SrLaCuTiO6 (space group No. 216) by DFT-r2SCAN => ΔH_f -2.80 eV per atom
Co5Al3O12 (space group No. 7) by DFT-r2SCAN => ΔH_f -2.06 eV per atom